When Cu4Ca3Sr in P3m1, trigonal is calculated with PBEsol, the volume is 26.6 Å³ per atom.
When CaP2O4 in I4/mmm, tetragonal is calculated with SCAN, the volume is 11.6 Å³ per atom.